First-principles data

Calculations on $\mathrm{B_{Ge}}$ in stannite Cu$_2$CdGeS$_4$ (1 out of 4) with PET-MAD-S 1.6+D3(BJ) (machine-learned potential) yield a substitution energy E$_{sub}$ of 0.24 eV.

Calculations on $\mathrm{Ta_{Al}}$ in Ag1 Al1 Te2 [I$\bar{4}$2d, tetragonal] (1 out of 8) with N12 (remark: doubtful: it includes the strain energy of another functional's geometry) yield a substitution energy E$_{sub}$ of 2.80 eV.

Calculations on Sr substituting for Ba in BaCoSi2 [Pmmn] (1 in 8) with optB88-vdW (remark: doubtful: it includes the strain energy of another functional's geometry) yield a substitution energy E$_{sub}$ of 0.04 eV.

Calculations on $\mathrm{Bi_{As}}$ in As1 Co3 O8 [R$\bar{3}$m, rhombohedral] (1 out of 4) with OFR2 (remark: doubtful: it includes the strain energy of another functional's geometry) yield a substitution energy E$_{sub}$ of 1.94 eV.

With HSE06, we obtain for $\mathrm{Zr_{Sn}}$ in fluorite-type PtSn$_2$ (1 out of 16) (remark: doubtful) a substitution energy E$_{sub}$ of -1.45 eV.

Calculations on $\mathrm{Te_{Se}}$ in S3 Se1 Zr2 [C2/m, monoclinic] (1 out of 6) with r²SCAN+rVV10 yield a substitution energy E$_{sub}$ of 0.89 eV.

Calculations on Pb substituting for Cu (site 1 of 2) in Cu2InAlO4 [Pmma] (1 in 8) with mBEEF (remark: doubtful: it includes the strain energy of another functional's geometry) yield a substitution energy E$_{sub}$ of 1.28 eV.

Calculations on Ga substituting for Ni in inverse spinel NiFe2O4 [Imma] (1 in 4) with r2SCAN yield a substitution energy E$_{sub}$ of -2.14 eV.

Calculations on $\mathrm{Ge_{P}}$ (site 3 of 3) in As1 In4 P2 Sb1 [Pmm2, orthorhombic] (1 out of 8) with r²SCAN+D3(BJ)-ATM yield a substitution energy E$_{sub}$ of 1.17 eV.

With PET-OMat-S (machine-learned potential), we obtain for In substituting for Zn (site 2 of 2) in La4Zn3Si5 [P-6m2] (1 in 9) a substitution energy E$_{sub}$ of 0.56 eV.

With HSE06, we obtain for Ca substituting for Na (site 2 of 3) in Na2PdO3 [C2/m] (1 in 12) (remark: doubtful: it includes the strain energy of another functional's geometry) a substitution energy E$_{sub}$ of -2.16 eV.

Calculations on Hf substituting for Ti (site 2 of 2) in Ti2MoAl5 [P4/mmm] (1 in 8) with r²SCAN+SOC yield a substitution energy E$_{sub}$ of 0.29 eV.